Simulation summary

Calculations on TiTa3C3 (R3m, No. 160) with LDA yield a cell parameter a of 3.072 Å and a c-axis length of 29.79 Å.

Calculations on a neutral W-on-Te antisite defect (W_Te) in 2H-WTe2 (under +2.4% of biaxial strain in the (0001) plane, 24-atom cell, W-rich) with MACE-MPA-0 (machine-learned potential) (remark: doubtful: it includes the strain energy of another functional's geometry) yield an E_f of 3.69 eV.

With optB88-vdW, we obtain for GeSiO4 (Pmn21, No. 31) (remark: doubtful: it includes the strain energy of another functional's geometry) a heat of formation of -2.32 eV per atom.

With PET-OMat-S (machine-learned potential), we obtain for Ba2Mg3Zr2Co2 (P2/m) an isotropic shear modulus μ (Hill approximation) of 19.95 GPa, a Young's modulus (Voigt–Reuss–Hill average) of 50.75 GPa, a ν (Hill average) of 0.272, an isotropic aggregate VP of 3.681 km s⁻¹, a transverse wave speed cT in a polycrystalline solid of 2.061 km s⁻¹ and a θD^el of 232.2 K.

Calculations on a 2D sheet of NiGaS2Br2 with HSE06 (remark: doubtful: a missing or small moment may come from starting with too little spin, or none) yield a maximum atom-resolved spin moment of 0.001 μB.

Calculations on monoclinic AlGaO3(100) (C2/m, No. 12) (15.7 Å film) with PBE yield an average distance from each atom to its closest neighbor of 1.846 Å, a slab thickness d between the centres of the outermost atoms of 14.91 Å and a shortest interatomic distance d_min of 1.778 Å.

With HSE06, we obtain for BiSb3Se2Te4 (Pm) a computed band gap of 0.76 eV.

With rSCAN, we obtain for Cl substituting for O (Cl_O) in BaWO4 (C2/c, No. 15) (1 in 16) (remark: doubtful: it includes the strain energy of another functional's geometry) a ΔE_sub of 3.12 eV.

Calculations on TaNbC2(110) (P4/mmm, No. 123) (6.7 Å film) with PBEsol yield an E_surf of 1.77 J m-2.

Calculations on a sheet of Zr3Se4S2 with PBEsol yield an electron affinity (EA) of 5.25 eV.

With HSE06, we obtain for a (101)-oriented film of BaZn2As2 (about 8 Å thick (on the ordered crystal's own axes), with Bi for the outermost As) (remark: doubtful: the step to a band edge, which was taken from another method's bands, may not hold here) a computed band gap of 0.00 eV.

As measured, Ag (Fm-3m) has a mean surface energy of 1.1 J/m² (at the melting point). With LDA (VWN), we obtain for the (11-20) surface of Ag (R-3m) (4.3 Å film) (remark: doubtful: it includes the strain energy of another functional's geometry) an E_surf of 1.37 J m-2.

Calculations on O substituting for Br in Na2BrF (P4/mmm) (1 in 8) with PBE yield a cell parameter a of 3.871 Å, a c-axis length of 5.416 Å, an average distance from the impurity site to the 6 nearest atoms of 2.484 Å and a lattice volume change on a per-atom basis of -4.506 %.

When bulk AlN (zincblende, F-43m) is measured, the band gap is 5.4 eV (298 K). Calculations on the (110) surface of AlN (F-43m) (9.3 Å film) with HSE06@PBE yield a computed band gap of 3.93 eV.

Experiment gives ZnO (F-43m) a = 4.47 Å (zinc-blende). Experiment gives ZnO (hexagonal (6mm), P63mc) a density of 5.68 g/cm³ (single crystal). With r2SCAN, we obtain for ZnO (F-43m) a cell parameter a of 4.563 Å, a theoretical density of 5.690 g/cm³, an average distance from each atom to its closest neighbor of 1.976 Å and a mean nearest-neighbour (NN) distance of zinc for a coordination number of 4 of 1.976 Å.

Calculations on In2GaP2As (Imm2, No. 44) with HSE06@PBE yield a computed Eg^dir of 1.447 eV.

Calculations on Hg substituting for In (Hg_In) in YScInN3 (Imm2, No. 44) (under -1% of biaxial strain in the (100) plane, 1 in 5) with PBE yield a cell parameter a of 3.311 Å, a b-axis lattice constant of 3.383 Å, a c-axis length of 14.03 Å, an average distance from the impurity site to the 6 nearest atoms of 2.484 Å and a lattice volume change on a per-atom basis of 0.587 %.

Calculations on As substituting for S (As_S) (site 2 of 3) in NbWS3Se (P3m1, No. 156) (1 in 12) with optB88-vdW (remark: doubtful: it includes the strain energy of another functional's geometry) yield a ΔE_sub of 2.25 eV.

With vdW-DF, we obtain for Sc3InAlN5(010) (Imm2, No. 44) (4.5 Å film) a valence band maximum below the vacuum level of 3.90 eV.

Calculations on HfTi3O8 (Immm, No. 71) with PBE (remark: doubtful: it includes the strain energy of another functional's geometry) yield a ΔE_mix vs. P42/mnm TiO2 and P42/mnm HfO2 of 15.19 meV atom⁻¹.

Measurements on bulk MgSiO3 (enstatite, Pbca) find a band gap of 8.8 eV (300 K, normal-incidence specular reflectance). Calculations on MgSiO3 ilmenite(0001) (18.3 Å film) with RPBE+D3 yield a computed Eg^dir of 3.889 eV.

Experiment gives bulk Cu2GeSe3 (Imm2) a band gap of 0.78 eV (direct). Calculations on the (100) surface of orthorhombic Cu2GeSe3 (Imm2) (10.1 Å film) with PBE yield a computed band gap of 0.00 eV.

With MACE-MPA-0 (machine-learned potential), we obtain for a neutral vacant Si site (Va_Si) (site 3 of 3) in Ge3Si3N8 (Pm, No. 6) (28-atom cell, from the pure elements) an E_f of 11.24 eV.

Calculations on V3IrO8 (P2/m, No. 10) with LDA yield a heat of formation of -2.30 eV per atom.

With PBE+D3(BJ), we obtain for a 2D sheet of Hf2TiS6 (C2/m, No. 12) (2 layers) a computed band gap of 0.52 eV.

Calculations on a 2D sheet of Sn2Si2S4Te3Se with vdW-DF-C09 yield a density of states N(E) averaged over approximately EF ± 0.4 eV of 0.260 states/eV per atom.

With PBE, we obtain for vanadium substituting for Cr in CrB4 (Immm, No. 71) (25% V) a density of states N(E) averaged over approximately EF ± 0.4 eV of 0.190 states/eV per atom.

With PBE, we obtain for vanadium substituting for Zr in ZrMoS3Te (P3m1, No. 156) (1 in 4) a density of states N(E) averaged over approximately EF ± 0.4 eV of 0.373 states/eV per atom, a DOS spin polarization near EF of 10.19 %, a total spin magnetic moment of the cell of 2.727 μB and a maximum atom-resolved spin moment of 1.851 μB.

Calculations on ScVSn2 (Pmn21, No. 31) with r2SCAN (remark: doubtful: it includes the strain energy of another functional's geometry) yield a heat of formation of -0.19 eV per atom.

With HSE06@PBE, we obtain for a 2D sheet of CdPb3O4 (P4mm, No. 99) (1 layer) a computed Eg^dir of 2.715 eV.

Calculations on RuRh2CoAl4(110) (P4mm, No. 99) (8.3 Å film) with r2SCAN yield a density of states N(E) averaged over approximately EF ± 0.2 eV of 0.523 states/eV per atom.

With r2SCAN+SOC, we obtain for the (110) surface of RuIrSi2 (P4/mmm) (19.0 Å film) an E_vac − EF of 4.84 eV.